{"formula": "one additional O atom incorporated in an amorphous Ru50Ti50 matrix", "case": "in one cell, at the most stable site, with nearby atoms Ti 1.92, Ti 1.98, Ti 2.06, Ti 2.09 Å away", "xc": "r2SCAN meta-GGA", "remark": "a learned potential made the glass", "wavenumber of the lowest of three localised oxygen modes in a rigid host [cm-1]": 309, "O local vibrational mode (LVM) frequency (middle of three, fixed host) [cm-1]": 401, "ω_max of the three O vibrational modes in the frozen-host approximation [cm-1]": 527}
{"formula": "transition state for diffusion of O into the Si-terminated hexagonal MoSi2(10-11) surface", "case": "the most weakly bound atom of an adsorbed layer of 5.6 O atoms/nm² (4 per cell), with the others left on the surface, between its most stable site up to 2.15 Å deep and that 2.15 to 4.3 Å deep", "xc": "rev-vdW-DF2", "remark": "rough, as the saddle is mainly a motion of other atoms", "vibrational wavenumber of O in the frozen host (lower of two modes normal to the path) [cm-1]": 490, "O vib. freq. (fixed host, higher of 2 modes ⊥ to path) [cm-1]": 634}
{"formula": "TS for inward diffusion of O into FM Ni(111)", "case": "the most weakly bound atom of an adsorbed layer of 4.2 O atoms/nm² (2 per cell), with the others left on the surface, between its most stable site up to 2.15 Å deep and that 2.15 to 4.3 Å deep", "xc": "rev-vdW-DF2", "vibrational wavenumber of O in the frozen host (lower of two modes normal to the path) [cm-1]": 698, "O vib. freq. (fixed host, higher of 2 modes ⊥ to path) [cm-1]": 699}
{"formula": "an extra O atom in amorphous Ta50C25N25", "case": "in one cell, at the most stable site, with nearby atoms Ta 1.99, Ta 2.01, Ta 2.21 Å away", "xc": "r2SCAN meta-GGA", "remark": "a most stable site has a host atom moved to another place, and a lower one may have been missed; a learned potential made the glass", "wavenumber of the lowest of three localised oxygen modes in a rigid host [cm-1]": 375, "O local vibrational mode (LVM) frequency (middle of three, fixed host) [cm-1]": 452, "ω_max of the three O vibrational modes in the frozen-host approximation [cm-1]": 596}
{"formula": "the transition state for diffusion of O into the Rh(111) surface", "case": "the most weakly bound atom of an adsorbed layer of 14.2 O atoms/nm² (8 per cell), with the others left on the surface, between its most stable site up to 2.15 Å deep and that 2.15 to 4.3 Å deep", "xc": "rev-vdW-DF2", "vibrational wavenumber of O in the frozen host (lower of two modes normal to the path) [cm-1]": 552, "O vib. freq. (fixed host, higher of 2 modes ⊥ to path) [cm-1]": 708}